dried a-SiO2 slab with a free OH coverage of 1.4 nm⁻² and strained Si exposed at the surface, Cl atom (bonded to B; one of 3 alike) of intact adsorbed BCl3, coverage 0.69 × 10¹⁴ cm⁻² by r2SCAN ΔSCF on r2SCAN+rVV10 geometries (remark: its lab check passed, but had no case like this; one small patch, and a learned potential made the glass; the surface is metastable, as it has a lower form; at best metastable, as a reacted form is lower) -> Cl 2p3/2 core-level binding energy (CLBE, from the surface's pre-adsorption vacuum level, aligned to one measured peak) 204.76 eV